crystal & space group & case & functional & work function [eV] \\
\hline
Sc3SeS2 & Immm, orthorhombic & (001)-oriented surface, 5.6 Å slab & MS-B86bl & 2.5 \\